Computed values

Co4 Ir3 Pt1 (P4mm) | r²SCAN | net spin moment 1.24 Bohr magnetons per atom